First-principles data

According to LAK on r2SCAN geometries, a Zn atom (neighbours O at 1.95, 1.97, 2.11 and 2.14 Å; nearest metal Zn at 2.74 Å; 2.6 Å from the defect) at an O vacancy (charge +1; the missing O was bonded to 1 Ga and 2 Zn; nearest metals Zn at 1.8 Å, Zn at 2.6 Å, Ga at 3.5 Å, Zn at 3.6 Å and Zn at 3.6 Å) in amorphous InGaZnO4 (remark: not checked against measurements; a learned potential made the glass; it may ionize in a larger cell; the isotropic part lacks core polarization; this form is never the stable one in HSE06) has an a_iso(⁶⁷Zn) of 69.0 MHz, a smallest-magnitude principal value of the ⁶⁷Zn hyperfine tensor of 60.0 MHz, a ⁶⁷Zn hyperfine coupling Ayy (intermediate-magnitude principal value) of 66.0 MHz and a largest-magnitude principal value of the ⁶⁷Zn hyperfine tensor of 81.0 MHz.

At the DFT (r2SCAN) level, a Zn atom (neighbours O at 1.93, 2.00, 2.15 and 2.17 Å; H at 1.73 Å; nearest metal Ga at 2.74 Å; 1.73 Å from the defect) at an O vacancy holding one H (charge 0; as H on metal; the missing O was bonded to 2 Ga and 1 Zn; nearest metals Ga at 1.8 Å, Zn at 2.0 Å, Ga at 2.4 Å, Zn at 2.5 Å and Zn at 3.1 Å) in amorphous In-Ga-Zn oxide (In:Ga:Zn = 1:3:6) (remark: not checked against measurements; a learned potential made the glass; it may ionize in a larger cell; the isotropic part lacks core polarization; this form is never the stable one in HSE06) shows an a_iso(⁶⁷Zn) of 73.5 MHz, a smallest-magnitude principal value of the ⁶⁷Zn hyperfine tensor of 69.0 MHz, a ⁶⁷Zn hyperfine coupling Ayy (intermediate-magnitude principal value) of 69.4 MHz and a largest-magnitude principal value of the ⁶⁷Zn hyperfine tensor of 82.1 MHz.